- triclinic AlCa2CrF10 (P-1, no. 2), under 6 GPa pressure: PBEsol+DMFT largest lasting moment of a d shell in the paramagnet 2.932 μB, largest instantaneous moment of a d shell 3.014 μB